Calculations on O₂(ads) → 2 O(ads) on Ru(101̄5) covered with 5.9 C₂H₅ nm⁻² (1.35 nm² cell) with harmonic transition-state theory on r²SCAN+rVV10//rev-vdW-DF2 (remark: the same calculation in rev-vdW-DF2 missed its lab check on clean surfaces' barriers; it may split as it lands; the layer has a lower arrangement that the search missed; the layer rearranges into a higher form than its reference, and a lower one may exist; the search may have missed a lower arrangement of the layer) yield a base-10 logarithm of the forward reaction rate constant in s⁻¹ at 200 °C of 12.0, a base-10 logarithm of the forward reaction rate constant in s⁻¹ at 300 °C of 12.2 and a base-10 logarithm of the forward reaction rate constant in s⁻¹ at 400 °C of 12.4. With ωB97M-V/SMD//B3LYP-D4, we obtain for the first intermediate in the aqueous cleavage of the Si-N bond of SiH(NH2)2-NHSiH3 (a cluster model of hydrogen-rich nitride or polysilazane) by OH⁻ (3 further explicit waters, etchant at 1 mol/L, associative path; at this point: adduct) a Wiberg bond index (WBI) for the Si-N bond to the departing group of 0.69, a partial charge on the central Si from IAO population analysis of 1.50 e, a leaving-nitrogen IAO charge of -1.18 e and a WBI of the newly formed Si–O bond of 0.49. With hybrid DFT (HSE06), we obtain for Al replacing In, plus added H, near the interface of an amorphous HfO₂ layer on amorphous In₂O₃ (3.0 Å into the amorphous In2O3 from interface 1) (remark: one site in one model; not checked against measurements) a DFT reaction energy of passivation against H₂ molecules, E_F at mid-gap in amorphous In₂O₃ (negative values exothermic) of -2.37 eV. With r²SCAN molecular dynamics, we obtain for one impact of a neutral 14.3 eV Xe atom on clean Pt(111) (incident at 45° from the normal, on a line that passes 0.70 Å from Pt at the top and 1.57 Å from Pt at the top, slab at 0 K, depths below the host's highest atom, negative above it) (remark: one trajectory, not a mean) a slab kinetic energy at 1.3 fs of 0.00 eV, a slab kinetic energy at 16.5 fs of 0.00 eV, a slab kinetic energy at 30.6 fs of 0.00 eV, a slab kinetic energy at 44.8 fs of 0.00 eV, a slab kinetic energy at 59 fs of 0.01 eV and a slab kinetic energy at 73.8 fs of 0.07 eV. Calculations on antipolar orthorhombic (Pbca) HfO₂ co-doped with 6.25 cat.% Lu and 6.25 cat.% Nb (stress-free, one quasi-random Hf28Lu2Nb2O64 cell) with HSE06 on r²SCAN+rVV10 geometries (remark: not checked against measurements) yield a highest occupied energy level vs. that of the polar Pca2_1 polymorph, aligned on the anions of -0.13 eV and a lowest unoccupied level relative to that of the polar Pca21 phase, aligned at the anions of -0.07 eV. With HSE06 on r²SCAN geometries, we obtain for an O atom (bonded to 1 In and 2 Ga at 1.90 to 2.13 Å) in a-InGaZnO₄ (low density, 5.24 g/cc) (defect-free, quenched sample 8) (remark: such values missed their lab check; a learned potential made the glass) an oxygen-17 quadrupolar coupling C_Q of 6.33 MHz. With DFT (r2SCAN), we obtain for an interstitial H atom paired with a N dopant on an O site in wurtzite ZnO (charge 0, Cs symmetry, atom: the defect's H, with 1 N as neighbours) a H···O distance to the nearest acceptor that the N–H bond points toward of 2.32 Å, a N···O separation in the N–H···O contact with the nearest acceptor that the bond faces of 3.07 Å and a N–H···O bond angle for the closest acceptor that N–H points towards of 129 degrees. With scalar-relativistic r²SCAN, we obtain for the zirconium–cesium neutral-atom pair in isolation (lowest electronic state found, spin-unrestricted) a number of unpaired electrons (n_α − n_β) at r = 2.4 Å of 3, a number of unpaired electrons (n_α − n_β) at r = 2.6 Å of 5, a number of unpaired electrons (n_α − n_β) at r = 2.8 Å of 5 and a number of unpaired electrons (n_α − n_β) at r = 3 Å of 3. Calculations on a Zn atom (bonded to 4 O; 3.19 Å from the defect) at an O vacancy holding two H (charge +2; as one H on metal and a hydroxyl; the missing O was bonded to 1 In and 3 Zn; nearest metals Zn at 1.9 Å, Zn at 1.9 Å, In at 2.4 Å, Zn at 2.5 Å and Zn at 3.0 Å) in amorphous In-Zn-O with In:Zn = 1:3 with DFT (r2SCAN) (remark: not checked against measurements; a learned potential made the glass; without the cell's charged background, about 0.2 eV higher per unit of positive charge; with the core hole its sign may differ) yield a Zn 1s binding energy shift in the initial-state approximation, relative to the Zn mean in the pristine film of 0.26 eV and a defect-induced initial-state shift in the Zn 1s binding energy of the same atom of 0.37 eV. With r²SCAN + Landauer transport, we obtain for the D513 Ni2Al3(11-20) / 7.4 Cl atoms per nm² / D513 Ni2Al3(11-20) junction (listed from the bottom up, close-packed rows parallel) (remark: this method missed its lab check on sharp joins of pure metals; an idealized interface; a lower structure may exist) a RA of 3.96 fΩ m², a mean reflection coefficient for electrons of 69.1 % and a G/A (Landauer) of 0.1744 ×10¹⁵ S/m². With r²SCAN + T-matrix and Boltzmann transport, we obtain for Nb on Si's site in zinc-blende GeSi (F-43m) (ordered model, charge -1, 2 unpaired electrons, no free-carrier scattering) (remark: this method missed its lab check on dopants that give free carriers; leaves out scattering by the defect's spin or reorientation; the real, disordered material conducts heat much less well) a defect density threshold for 10% suppression of κ_ph at T = 300 K of 1.5e+18 cm⁻³ and a defect density threshold for 50% suppression of κ_ph at T = 300 K of 3.1e+19 cm⁻³. Calculations on C on O's site next to C on O's site in HfZrO4 (Pc) (polar orthorhombic phase, Hf and Zr in alternate (001) planes, charge -2, at a 4-fold site of O and a 3-fold site of O, C1 symmetry, local vibrational mode: the highest of 2, mainly a stretch of C-C) with PBEsol at r²SCAN's lattice (remark: its lab check passed, but had no case like this) yield a harmonic vibrational wavenumber of 1029 cm-1. Calculations on a Pd dopant on a Si site in GeSi₃ (P4̄m2, #115) (an ordered alloy, on the 1c site with 4 Si neighbours at a mean 2.36 Å) with hybrid DFT (HSE06) (remark: this method missed its lab check on levels) yield a ZPL position for hole capture by a center of charge -1 of 0.66 eV, an E_rel (h⁺ capture at q = -1) of 0.13 eV, a mean phonon energy ħω for hole capture at q = -1 of 31 meV, a lower limit on the Huang–Rhys factor for hole capture by a center of charge -1 of 4.3, a classical activation barrier to radiationless hole capture at a centre of charge -1 of 0.52 eV and a PL peak position for radiative hole capture by the -1 charge state of 0.53 eV. With r²SCAN-D4//ωB97X-D3(BJ), we obtain for the gas-phase dissociative ionization e⁻ + HfFCl → HfF + Cl⁺ + 2 e⁻ (remark: not checked against measurements) a thermochemical threshold at 0 K of 18.23 eV. With BEEF-vdW on rescaled rev-vdW-DF2 geometries, we obtain for Ru in place of one Al atom in the top plane of the Al-terminated RuAl(100) surface (remark: the same calculation in rev-vdW-DF2 missed its lab check on pure metals; magnetic, but relaxed without spin) an E_sub (Ru replacing Al, solid Ru and Al as references) of 2.61 eV. Calculations on a Ga atom (bonded to 5 O at 1.84 to 2.10 Å) in amorphous In-Ga-Zn-O (In:Ga:Zn = 4:2:3) (defect-free, quenched sample 2) with HSE06 on r²SCAN geometries (remark: such values missed their lab check; a learned potential made the glass) yield a gallium-71 quadrupolar coupling C_Q of 13.7 MHz. With transition-state theory on optB88-vdW//r²SCAN+rVV10, we obtain for the reaction Mo(cht)(CO)3 → Mo(cht)(CO)2* + CO (Mo(cht)(CO)3 = tricarbonyl(cycloheptatriene)molybdenum) on amorphous Si₃N₄ with surface densities of 4.3 NH₂ and 4.3 NH per nm² (1.16 nm² cell, gas at 10 Pa) (remark: r2SCAN+rVV10 missed its lab check on sticking probabilities; its edge-sharing tetrahedra may be unusually reactive; one patch of a glass that a learned potential made; the slab has a lower form) a log10 of the net rate per site in s⁻¹ at 150 °C, ignoring competing reactions of -8.1, a log10 of the net rate per site in s⁻¹ at 250 °C, ignoring competing reactions of -6.9, a log10 of the net rate per site in s⁻¹ at 350 °C, ignoring competing reactions of -6.0 and a log10 of the net rate per site in s⁻¹ at 450 °C, ignoring competing reactions of -5.4. Calculations on gaseous c-Si5H10⁺ (doublet, cation of: cyclopentasilane) with ωB97X-D3(BJ) yield a minimum Si-H bond length of 1.478 Å, a greatest internuclear distance among the silicon–hydrogen bonds of 1.491 Å, a shortest bond distance r(Si–Si) of 2.328 Å and a Si-Si bond length (max.) of 2.445 Å. Calculations on a Hf atom (bonded to 5 O at 2.09 to 2.15 Å and 2 Ru at 2.86 to 3.27 Å; 2.0 Å from the defect's centre; 2.6 Å into the amorphous HfO2 from the electrode's outer plane) at an O vacancy (2.2 Å into the amorphous HfO2 from the electrode's outer plane) in a stack of a-HfO₂ between ruthenium (0001) contacts with r²SCAN ΔSCF (remark: atoms' shifts narrowly missed their lab check; one small model of the interface; the stack has a lower, rebuilt form; includes a wider rearrangement of the stack; a final state screened by an electron from the metal, up to 1 eV under the poorly screened one; the frozen core made Hf's shifts 21% too large in test molecules) yield a ΔBE (Hf 4f, same atom, with defect minus without) of 0.01 eV. Calculations on a surface Si atom (bonded to 4 Ni and Si, and to N of the adsorbate; level with the adsorbate-free surface's top heavy atom) beside intact adsorbed pyridine on clean NiSi(010) (Pnma setting, b the shortest axis) (coverage 0.89 per nm²) with r²SCAN+rVV10 (remark: the thin slab distorts; the surface is metastable, as it has a lower form) yield a shortest Si–Ni bond length of 2.23 Å, a Si-Ni bond length (max) of 2.49 Å, a length of the Si–Si bond of 2.51 Å and a silicon–nitrogen bond distance to the adsorbate of 1.83 Å. With RPBE//rev-vdW-DF2, we obtain for dissociation of adsorbed cyclo[CH₂CH₂CH₂CH₂CHCH] into cyclo[CH₂CH₂CH₂CHCHCH]* and H* on Mo(110) (remark: not checked against measurements) a reaction energy at infinite separation of the adsorbed species of -0.31 eV. With r²SCAN+rVV10, we obtain for a single Al adatom at a B step (with a triangular microfacet) of Cu(111) (remark: this method missed its lab check on metal adatoms; the adatom is metastable, as it's lower once it enters or rearranges the surface) an E_ads at the step foot (vs. free atom, negative = bound) of -4.278 eV. Calculations on an interstitial O atom paired with substitutional In in Si-I (charge 0, spin 1/2, about Cs symmetry, nucleus: Si with 1 O at 1.62 Å, 2 Si at 2.30 Å and 1 In at 2.65 Å, with the most spin) with hybrid DFT (HSE06) yield a spin density integrated over the atom's Voronoi cell of 0.289 electrons, an integrated s spin density inside the atomic PAW sphere of 0.015 electrons, a net p-electron spin within the atom's projector augmented-wave sphere of 0.108 electrons and a d contribution to the site's PAW-sphere spin magnetisation of 0.005 electrons. Calculations on the aqueous reaction Si(OH)3(CH=CH2) + H2O → CH2(=CH2) + Si(OH)4 (undissociated molecules at 1 mol/L in pure water, no explicit solvent) with r²SCAN-D4/SMD//B3LYP-D4 (remark: checked against only a few measurements) yield a change in Gibbs energy on reaction at 25 °C of -105.8 kJ/mol. Calculations on an O atom (bonded to 1 In and 2 Ga; 2.92 Å from the defect) at an O vacancy (charge 0; the missing O was bonded to 3 Ga; nearest metals Ga at 1.5 Å, Ga at 1.6 Å, Ga at 2.3 Å, In at 3.1 Å and Ga at 3.4 Å) in amorphous In-Ga oxide (In:Ga = 1:5) with DFT (r2SCAN) (remark: such values missed their lab check; a learned potential made the glass; the sign means little, as η is near 1) yield an oxygen-17 quadrupolar coupling C_Q of 5.43 MHz and an asymmetry parameter η of the electric field gradient tensor of 0.92. Calculations on an In atom (bonded to 6 O at 2.12 to 2.58 Å) in amorphous In-Ga-Zn-O (In:Ga:Zn = 5:1:3) (defect-free, quenched sample 3) with LAK on r²SCAN geometries (remark: such values missed their lab check, which had only other elements; a learned potential made the glass) yield a ¹¹⁵In C_Q of 179 MHz. With transition-state theory on optB88-vdW//r²SCAN+rVV10, we obtain for the reaction MoF6 → MoF5* + F* on Cu2O(100) with 5.6 bridging OH per nm² (a model of copper's native oxide) (1.43 nm² cell, gas at 10 Pa) (remark: r2SCAN+rVV10 missed its lab check on sticking probabilities; a spin crossing wasn't calculated; a structure isn't fully relaxed; an electron probably moves on adsorption; the adsorbed molecule is an ion; the product can fall back, so it assumes a further step that takes 1 s; with estimated vibrations) a log10 of the net rate per site in s⁻¹ at 150 °C, ignoring competing reactions of -6.9, a log10 of the net rate per site in s⁻¹ at 250 °C, ignoring competing reactions of -5.9, a log10 of the net rate per site in s⁻¹ at 350 °C, ignoring competing reactions of -5.7 and a log10 of the net rate per site in s⁻¹ at 450 °C, ignoring competing reactions of -6.6. With hybrid DFT (HSE06), we obtain for wurtzite ZnO doped with 8.33% Be on the cation sites (stress-free, one quasi-random Zn44Be4O48 cell) (remark: this method missed its lab check) a computed E_g (counting any defect levels) of 2.78 eV. Calculations on Gd,Ce-codoped t-HfO₂ (P42/nmc) with 12.5% Gd and 6.25% Ce on the cation sublattice and 3.12% of O sites vacant for charge compensation (stress-free, one quasi-random Hf26Gd4Ce2O62 cell) with hybrid DFT (HSE06) (remark: not checked against measurements; the tetragonal cell is distorted, and is tetragonal only on average) yield an ε_∞ (mean) of 4.43. Calculations on the Si self-interstitial in ruthenium silicide RuSi (Pm3̄m, #221) with PBEsol + transition-state theory with r²SCAN vibrations (remark: the same calculation in r2SCAN missed its lab check on diffusion in compounds; a lower path may exist) yield a log10 D_d (D_d in cm²/s, diffusivity of the defect itself, T = 300 °C) of -3.6. With PBEsol + non-self-consistent spin-orbit coupling on rescaled r²SCAN geometries, we obtain for a free-standing 1.16 nm thick (100) film of Ir (Fm-3m) (6 atomic layers, with 6.7 O atoms/nm² adsorbed in an ordered layer on the top face, 300 K, current along [011]) (remark: not checked against measurements) a ballistic conductance divided by width (G_b/W) of 15.8 G₀/nm, a ballistic conductance per unit area of 1.07 ×10¹⁵ S/m², a ballistic conductance per unit area relative to bulk of 0.549, a conductivity relative to bulk at the same constant relaxation time of 0.327 and a ballistic conductance ratio G/G_clean (same crystallographic direction) of 0.730. With r²SCAN+rVV10, we obtain for the reaction Si-Si + HCl → Si-Cl + H-Si of one molecule with one Si-Si bond in a-SiC:H with 42 at.% H (modeled as Si₄₀C₄₄H₆₀) (lowest found in a search over such bonds) (remark: barely checked against measurements; the glass is a bond-switching model; probably about 0.2 eV too low, to judge by coupled cluster on molecules) a transition-state energy relative to the gas-phase molecule and pristine glass of 0.26 eV.